Task: estimate the r2SCAN result for HfLaBa2O6 [No. 12].
Answer: spin-wave stiffness 1620 meV Å² and micromagnetic exchange stiffness 3.9 pJ/m